Calculated properties

Within optB86b-vdW on r2SCAN geometries, vacancy-assisted Si migration in Mo3Al intermetallic (Pm-3n) (initial configuration Si on Mo site plus V(Mo), ground-state pair has Si shifted to the Al site) (remark: not checked against measurements; an upper bound; activation energies built on it missed their lab check) is found to have a migration barrier in all three dimensions of 2.81 eV and a maximum saddle-point energy of the dopant-moving jumps, with the lowest dopant–vacancy pair as zero of 2.06 eV.
Within optB88-vdW//rev-vdW-DF2, the elementary step (CH3)2NNH2* → N(CH3)2* + NH2* over Ru(0001) in the presence of 5.9 preadsorbed CH3 species per nm² (A = 1.02 nm²) (remark: the same calculation in rev-vdW-DF2 missed its lab check on clean surfaces' barriers; any barrier to entering the layer is left out) is found to have a saddle-point energy with respect to the gaseous reactant of -0.72 eV.
A Fe interstitial in wurtzite beryllium oxide was studied in r2SCAN (remark: a lower state may be missing; the guest may have taken a host atom's site), where its unpaired electron number in the q = +3 state equals 5, its unpaired electron number in the q = +2 state equals 4, its m_loc(Fe), q = +3, PAW-sphere projection equals 4.01 Bohr magnetons and its m_loc(Fe), q = +2, PAW-sphere projection equals 3.52 Bohr magnetons.
The Bi–Pt complex (Bi(Si)–Pt(Si)) in Si (silicon) (charge 0, spin 1/2, about Cs symmetry, nucleus: Pt with 3 Si at 2.31 to 2.33 Å and 1 Bi at 2.65 Å, part of the defect and with the most spin) was studied in PBEsol on HSE06 geometries (remark: transition-metal guests' couplings missed their lab check; the ground state is unsure; much of the isotropic part may be the PAW potential's error; the orbital term is left out, and may be large), where its isotropic ¹⁹⁵Pt hyperfine coupling constant A_iso equals 1240 MHz.
Within r2SCAN, tin at the coincidence-lattice interface of rhodium (111) with the (0001) face of β-phase Si3N4 (one solute atom per 1.56 nm², with Si3N4 strained 2% and 2% to fit a 25:3 surface-cell match at 30° rotation) (remark: not checked against measurements; an idealized interface, with no sites tried inside the Si3N4) is found to have a solute binding energy at the most stable site relative to a substitutional site in bulk Rh, negative if bound of -0.56 eV.
Within harmonic transition-state theory on r2SCAN+rVV10//rev-vdW-DF2, the Cl-transfer step from adsorbed BCl2 to the Rh(100) surface, BCl2* → BCl* + Cl* (remark: the same calculation in rev-vdW-DF2 missed its lab check on barriers; no saddle was found on the path) is found to have a log10(kf/s⁻¹) at 200 °C of 10.5, a log10(kf/s⁻¹) at 300 °C of 11.1, a log10(kf/s⁻¹) at 400 °C of 11.6 and a log10(k_rev/s⁻¹) at 300 °C, per site at unit coverages of -1.3.
Within r2SCAN on HSE06 geometries, the B–Mg complex (B(Si)–Mg(Si)) in β-silicon nitride (charge -2, spin 1/2, about Cs symmetry, nucleus: Si with 4 N at 1.72 to 1.74 Å, 1.74 Å from the atom with the most spin) is found to have a Voronoi spin population of the atom of 0.010 electrons.
The etch step *RuCl + *Cl → RuCl2(g) (the Ru is an adatom, and takes Cl from the terrace) on RuAl(110) at a terrace Cl density of 4.0 per nm² (cell area 1.00 nm²) was studied in r2SCAN+rVV10 (remark: not checked against measurements; its electronic state is in doubt; r2SCAN+rVV10's magnetism here may be an artefact; the product is barely a minimum), where its reaction energy to the adsorbed products, before desorption equals 0.74 eV.
Within HSE06 on r2SCAN geometries, an O atom (bonded to 2 In and 1 Zn; 3.35 Å from the defect) at interstitial H (charge -1; as a hydroxyl; nearest metals In at 2.4 Å, In at 2.5 Å, Zn at 2.6 Å, In at 2.7 Å and In at 2.8 Å) in amorphous indium zinc oxide with an atomic In:Zn ratio of 2:1 (remark: such values missed their lab check; a learned potential made the glass; it may ionize in a larger cell; metals trap two of the electrons, and in HSE06 such forms are almost never as stable as charge +1; includes a lasting rearrangement of the glass; the sign means little, as η is near 1) is found to have a ¹⁷O NMR quadrupolar coupling parameter C_Q of -4.38 MHz.
Within PBEsol on HSE06 geometries, C on O's site next to Sr on Zr's site in monoclinic ZrO2 (P21/c) (charge -1, spin 1/2, on the O site with 3 Zr at a mean 2.09 Å, about C1 symmetry, nucleus: O with 3 Zr at 2.04 to 2.16 Å, 2.73 Å from the atom with the most spin) (remark: the sign means little, as η is near 1) is found to have an electric quadrupole interaction constant eQV_zz/h of O-17 of 0.34 MHz.
Within r2SCAN-D4//rev-vdW-DF2, gaseous Ti2(dmae)4(C2H4O2)2 in the saturated vapor over solid Ti2(dmae)4(C2H4O2)2 (C2H4O2 has SMILES [O-]CC[O-]) (molecular solid crystallizing in P-1, primitive cell containing 1 formula unit) (remark: the same calculation in rev-vdW-DF2 missed its lab check on differences between like compounds; melting and decomposition are ignored; this method overstates metal-organics' vapor pressures, on average over tenfold) is found to have a mole fraction at T(P_vap = 1 Torr) of 0.13.
Within B2GP-PLYP-D3(BJ)//ωB97X-D3(BJ), gaseous S(NHMe)(NEtMe) (name: (ethylmethylamido)(methylamido)sulfur) (remark: not checked against measurements) is found to have a vertical ionization energy of 8.40 eV and an adiabatic ionization potential of 7.16 eV.